Simulation summary

## Zr2HfS2Se2Te2 (space group Cm), -1.2% biaxial strain in the (001) plane
rVV10 results
electronic density of states near the Fermi level (within about 0.2 eV): 0.191 states/eV per atom
E_strain: 1.745 meV per atom
average in-plane normal stress (+ tensile, − compressive): -0.832 GPa